At the PBE+D3(BJ) level, a (11-20) slab of calcium strontium fluoride (CaSrF4) [R-3m] (5.9 Å film) shows an ionization energy of 5.91 eV. At the DFT-PBEsol level, the (010) surface of TlTaS3 [Pnma] (6.9 Å film) shows an electron affinity of 4.20 eV.